First-principles data

fluorinated (111) surface of bixbyite Y$_{2}$O$_{3}$ (9.3 F per nm²), etch step *YF2 + HF(g) → *YF2-F + H (on 1 O) (HF splitting its H-F bond), at a site with one Y that starts bonded to O at 2.20, O at 2.22, O at 2.28, O at 2.33, F at 2.29 and F at 2.38 Å, 1.94 nm² cell by RPBE//r2SCAN+rVV10 (remark: not checked against measurements; the surface has many forms, and lower ones may exist) => adsorption energy ΔE$_{ads}$ of the unreacted species (more negative = more strongly bound) -0.46 eV, ΔE$_{rxn}$ from isolated reactants to product -1.01 eV